DFT results

a collision-limit estimate on r²SCAN-D4//PBE0-D3(BJ) gives the gas-phase reaction Ag(hfac)(PH3) → Ag(hfac) + PH3 (hfac: hexafluoroacetylacetonato) (remark: not checked against measurements) a log10 of an upper bound on the high-pressure rate constant in s⁻¹ (200 °C) of 1.7, a log10 of an upper bound on the high-pressure rate constant in s⁻¹ (300 °C) of 4.4 and a log10 of an upper bound on the high-pressure rate constant in s⁻¹ (400 °C) of 6.3.